Simulation summary

Compound & Space group & System & Theory & Remark & Result \\
\hline
α-quartz silicon(IV) oxide & P3$_2$21 & carbon dopant on a silicon site neighboring the hydrogen interstitial, net spin 1 μB at charge 0 and 0 μB at charge -1, in a metastable form at charge -1 & HISS & it has rearranged away from the named sites; one charge is never the lowest (negative U); such values missed their lab check & relaxation energy in charge state 0, from the equilibrium geometry of charge state -1 2.13 eV; Huang–Rhys factor in charge state 0, starting from the geometry of charge state -1 37; accepting-mode phonon energy ħΩ for charge state 0, along the 0/-1 configuration coordinate 53 meV; relaxation energy in charge state -1, from the equilibrium geometry of charge state 0 2.15 eV; Huang–Rhys factor in charge state -1, starting from the geometry of charge state 0 33; accepting-mode phonon energy ħΩ for charge state -1, along the 0/-1 configuration coordinate 59 meV \\
monoclinic zirconium(IV) oxide & - & arsenic dopant on an oxygen site, on the O site with 4 Zr neighbours at a mean 2.21 Å, net spin 1 μB at charge +4 and 0 μB at charge +3 & DFT-r2SCAN & it has rearranged away from the named sites; one charge is never the lowest (negative U); such values missed their lab check & relaxation energy in charge state +4, from the equilibrium geometry of charge state +3 0.77 eV; Huang–Rhys factor in charge state +4, starting from the geometry of charge state +3 17; accepting-mode phonon energy ħΩ for charge state +4, along the +4/+3 configuration coordinate 35 meV; relaxation energy in charge state +3, from the equilibrium geometry of charge state +4 0.81 eV; Huang–Rhys factor in charge state +3, starting from the geometry of charge state +4 18; accepting-mode phonon energy ħΩ for charge state +3, along the +4/+3 configuration coordinate 36 meV \\
corundum (aluminum(III) oxide) & - & carbon dopant on an oxygen site neighboring the oxygen vacancy, net spin 1 μB at charge -1 and 0 μB at charge -2, in a metastable form at charge -1 & DD-r²SCAN & such values missed their lab check & relaxation energy in charge state -1, from the equilibrium geometry of charge state -2 1.40 eV; Huang–Rhys factor in charge state -1, starting from the geometry of charge state -2 22; accepting-mode phonon energy ħΩ for charge state -1, along the -1/-2 configuration coordinate 54 meV; relaxation energy in charge state -2, from the equilibrium geometry of charge state -1 1.48 eV; Huang–Rhys factor in charge state -2, starting from the geometry of charge state -1 22; accepting-mode phonon energy ħΩ for charge state -2, along the -1/-2 configuration coordinate 58 meV \\
β-gallium sesquioxide & C2/m & lead dopant on a gallium site, on the Ga site with 6 O neighbours at a mean 2.00 Å, net spin 1 μB at charge 0 and 0 μB at charge -1 & DD-r²SCAN & one charge is never the lowest (negative U); such values missed their lab check & relaxation energy in charge state 0, from the equilibrium geometry of charge state -1 1.15 eV; Huang–Rhys factor in charge state 0, starting from the geometry of charge state -1 25; accepting-mode phonon energy ħΩ for charge state 0, along the 0/-1 configuration coordinate 39 meV; relaxation energy in charge state -1, from the equilibrium geometry of charge state 0 1.14 eV; Huang–Rhys factor in charge state -1, starting from the geometry of charge state 0 26; accepting-mode phonon energy ħΩ for charge state -1, along the 0/-1 configuration coordinate 37 meV \\